Calculated properties

## ZnFeSi2O6 (space group C2/c)
HSE06 results
optical dielectric constant: 2.96
refractive index: 1.72
birefringence Δn: 0.052
electronic zero-frequency reflectivity R(0): 0.070
α_el: 10.7 Å³ per formula unit

## barium lanthanum silver selenide Ba2LaAg5Se6 (space group C2/m), p-type conduction
HSE06 with spin–orbit coupling results
S at carrier concentration 1e+18 cm⁻³ and T = 900 K: 644 μV K⁻¹
S at carrier concentration 1e+19 cm⁻³ and T = 900 K: 446 μV K⁻¹
S at carrier concentration 1e+20 cm⁻³ and T = 900 K: 258 μV K⁻¹
S at carrier concentration 1e+21 cm⁻³ and T = 900 K: 119 μV K⁻¹

## Lu2MnSe4 spinel
r2SCAN+rVV10 and PBEsol+U results
static relative permittivity: 13.5

## orthorhombic strontium hydride
r2SCAN results
root-mean-square displacement of strontium atoms along a at 298 K: 0.097 angstrom
Sr rms displacement from equilibrium along b, ⟨u_b²⟩^(1/2), at 298 K: 0.095 angstrom
rms thermal displacement of Sr atoms parallel to c at 298 K: 0.097 angstrom
root-mean-square displacement of hydrogen atoms along a at 298 K: 0.168 angstrom
H rms displacement from equilibrium along b, ⟨u_b²⟩^(1/2), at 298 K: 0.167 angstrom
rms thermal displacement of H atoms parallel to c at 298 K: 0.165 angstrom

## NaBaP (space group P-62m), electrons
r2SCAN with spin–orbit coupling results
S at carrier concentration 1e+18 cm⁻³ and T = 600 K: -500 μV K⁻¹
S at carrier concentration 1e+19 cm⁻³ and T = 600 K: -306 μV K⁻¹
S at carrier concentration 1e+20 cm⁻³ and T = 600 K: -134 μV K⁻¹
S at carrier concentration 1e+21 cm⁻³ and T = 600 K: -40 μV K⁻¹

## strontium calcium oxide Sr4CaO5 (space group I4/m)
r2SCAN results
remark: without LO-TO splitting
highest optical phonon frequency at Γ: 378 cm-1

## Zn4Te3Se (space group P-43m)
r2SCAN results
remark: signs depend on the cell's orientation
second-harmonic generation coefficient d14: -43.7 pm/V

## PbZr3O4F6 (space group Fm-3m), p-type conduction
r2SCAN with spin–orbit coupling results
S at carrier concentration 1e+18 cm⁻³ and T = 600 K: 563 μV K⁻¹
S at carrier concentration 1e+19 cm⁻³ and T = 600 K: 366 μV K⁻¹
S at carrier concentration 1e+20 cm⁻³ and T = 600 K: 177 μV K⁻¹
S at carrier concentration 1e+21 cm⁻³ and T = 600 K: 54 μV K⁻¹

## yttrium chromium oxide Y2CrO6 (space group C2/c)
r2SCAN results
theoretical E_g (direct): 2.08 eV

## titanium selenide Ti2Se9 (space group P-1)
r2SCAN and r2SCAN+rVV10 results
max. polar LO freq.: 339 cm-1

## Ge2TeSe (space group R3m)
r2SCAN+rVV10 results
relative change in cell parameter a (%) for a relative volume change of 1%: 0.12
percent expansion of the c axis for 1% volume expansion: 0.77

## dihafnium nitride (Hf2N) (space group P-3m1)
PBEsol with spin–orbit coupling results
ħω_max: 66 meV

## calcium peroxide (CaO2) (space group Immm), p-type conduction
HSE06 with spin–orbit coupling results
(S²σ/τ)_max at room temperature: 12 ×10¹⁰ W/(m K² s)
(S²σ/τ)_max at T = 600 K: 40 ×10¹⁰ W/(m K² s)
(S²σ/τ)_max at T = 900 K: 65 ×10¹⁰ W/(m K² s)

## half-Heusler YPdSb
r2SCAN results
remark: signs depend on the cell's orientation
piezoelectric stress coefficient e14: 0.33 C/m²

## zirconium aluminum nitride Zr3AlN (space group Cmcm), at 600 K
r2SCAN results
wavenumber below which vibrational modes carry 50% of the heat current: 86 cm-1
wavenumber below which vibrational modes carry 90% of the heat current: 172 cm-1

## calcium magnesium antimonide CaMg5Sb4 (space group P-3m1), at 300 K
r2SCAN+rVV10 results
lattice contribution to the thermal conductivity parallel to a: 1.8 W m-1 K-1
b-direction phonon thermal conductivity k_ph: 1.8 W m-1 K-1
lattice thermal conductivity along [001]: 1.8 W m-1 K-1

## aluminum chloride (AlCl3) (space group C2/m), at 300 K
r2SCAN+rVV10 results
median group velocity of heat-carrying phonons along the direction of highest thermal conductivity: 2.6 km/s
median heat-carrier lifetime in the most thermally conductive direction: 8.7 ps

## SrHCl (space group P4/nmm)
r2SCAN results
upper limit of the phonon spectrum: 1075 cm-1
highest LO phonon frequency at Γ: 1075 cm-1
mean phonon frequency: 382 cm-1
Θ_D from the first moment of the phonon DOS: 733 K
widest gap in the phonon density of states: 557 cm-1
vibrational energy at 0 K: 71.1 meV atom⁻¹

## cadmium selenide (CdSe) (space group R3m)
HSE06 with spin–orbit coupling results
intrinsic thermopower at 900 K: -615 μV K⁻¹

## calcium yttrium selenide CaY2Se4 (space group Imma), at 600 K
r2SCAN+rVV10 results
cubic anharmonic force as a percentage of the harmonic force at classical thermal displacements: 26
four-phonon scattering as a percentage of all scattering of heat-carrying phonons: 10
wave-like tunneling share of κ_L in percent: 10

## palladium selenite (PdSeO3) (space group P21/m)
r2SCAN+rVV10 results
relative change in cell parameter a (%) for a relative volume change of 1%: 0.39
percentage b-axis strain at 1% volumetric strain: -0.04
percent expansion of the c axis for 1% volume expansion: 0.74

## barium magnesium manganese sulfide BaMgMnS3 (space group Cmcm)
r2SCAN results
root-mean-square displacement of barium atoms along a at 298 K: 0.092 angstrom
Ba rms displacement from equilibrium along b, ⟨u_b²⟩^(1/2), at 298 K: 0.098 angstrom
rms thermal displacement of Ba atoms parallel to c at 298 K: 0.145 angstrom
root-mean-square displacement of magnesium atoms along a at 298 K: 0.116 angstrom
Mg rms displacement from equilibrium along b, ⟨u_b²⟩^(1/2), at 298 K: 0.135 angstrom
rms thermal displacement of Mg atoms parallel to c at 298 K: 0.097 angstrom

## cobalt rhodium titanium oxide CoRh2TiO6 (space group R3)
r2SCAN+U and HSE06 results
frequency of the strongest IR mode: 525 cm-1
intensity of the strongest IR band: 1556 km/mol
ΣI_IR: 7666 km/mol
max. polar LO freq.: 697 cm-1

## KPt2S3 (space group R-3m)
r2SCAN results
optical dielectric constant: 7.54
vibrational part of the static dielectric constant: 3.06
refractive index: 2.75
birefringence Δn: 1.152
electronic zero-frequency reflectivity R(0): 0.217
α_el: 22.8 Å³ per formula unit

## bismuth copper molybdenum oxide BiCuMo2O8 (space group P1)
r2SCAN results
remark: signs depend on the cell's orientation
optical-phonon contribution to the Pockels tensor element r11: 9.45 pm/V
optical-phonon contribution to the Pockels tensor element r23: 8.31 pm/V
optical-phonon contribution to the Pockels tensor element r21: 6.75 pm/V
optical-phonon contribution to the Pockels tensor element r13: 5.60 pm/V
optical-phonon contribution to the Pockels tensor element r61: -2.13 pm/V
optical-phonon contribution to the Pockels tensor element r22: 3.64 pm/V

## V4O7F5 (space group P1)
r2SCAN+U and HSE06 results
static relative permittivity: 17.8

## Ni5O8 (space group C2/m), at 300 K
r2SCAN+U results
phonon frequency below which 50% of the heat is carried for a grain size of 100 nm: 122 cm-1
phonon frequency below which 90% of the heat is carried for a grain size of 100 nm: 279 cm-1

## La3CuSnSe7 (space group P63)
r2SCAN+rVV10 results
upper limit of the phonon spectrum: 269 cm-1
highest LO phonon frequency at Γ: 269 cm-1
mean phonon frequency: 130 cm-1
Θ_D from the first moment of the phonon DOS: 250 K
widest gap in the phonon density of states: 21 cm-1
vibrational energy at 0 K: 24.2 meV atom⁻¹

## thallium(I) perchlorate (TlClO4) (space group Pnma)
r2SCAN results
phonon free energy F_ph(50 K): 77 meV atom⁻¹
phonon free energy F_ph(100 K): 71 meV atom⁻¹
phonon free energy F_ph(200 K): 50 meV atom⁻¹
phonon free energy F_ph(298 K): 22 meV atom⁻¹
phonon free energy F_ph(600 K): -95 meV atom⁻¹
phonon free energy F_ph(1000 K): -304 meV atom⁻¹

## Fr2Ag2ZrSe4 (space group C222)
r2SCAN+rVV10 results
root-mean-square displacement of zirconium atoms along a at 298 K: 0.097 angstrom
Zr rms displacement from equilibrium along b, ⟨u_b²⟩^(1/2), at 298 K: 0.110 angstrom
rms thermal displacement of Zr atoms parallel to c at 298 K: 0.096 angstrom
root-mean-square displacement of selenium atoms along a at 298 K: 0.122 angstrom
Se rms displacement from equilibrium along b, ⟨u_b²⟩^(1/2), at 298 K: 0.134 angstrom
rms thermal displacement of Se atoms parallel to c at 298 K: 0.123 angstrom

## γ-iron oxyhydroxide (space group Cmc21), at 600 K
r2SCAN+U+rVV10 results
κ_lat: 8.3 W m-1 K-1
lattice thermal conductivity κ_l in the absence of isotopic disorder: 8.3 W m-1 K-1
phonon thermal conductivity for a grain size of 100 nm: 6.0 W m-1 K-1
thermal diffusivity of the lattice: 2.3 mm²/s
isochoric heat capacity per unit volume: 3.63 MJ/(m³ K)
specific-heat-weighted anharmonic phonon linewidth in percent of frequency: 5.6

## titanium nickel gallium antimonide Ti2Ni2GaSb (space group I-42d), at 600 K
r2SCAN results
wavenumber below which vibrational modes carry 50% of the heat current: 75 cm-1
wavenumber below which vibrational modes carry 90% of the heat current: 146 cm-1